compound	space group	case	method	result
monoclinic KO$_3$Cl	-	sheared by +0.75% between the [100] and [010] axes	GGA-PBEsol	avg. NN distance r$_{NN}$ 1.755 Å; shortest bond length from K to its first coordination sphere 2.782 Å; maximum distance from K to its first-shell neighbors 3.148 Å
delafossite AuAlO$_2$	#166	-	GGA-PBEsol	m$_h$* (harmonic average over directions) 0.367 mₑ
Ba2RuTaO6	Fm-3m	-	CHGNet 0.3.0 (machine-learned potential)	mean atomic volume 13.9 Å3/atom
PdPtI$_4$	#7	-	MACE-MPA-0 (machine-learned potential)	bulk elastic modulus 9 GPa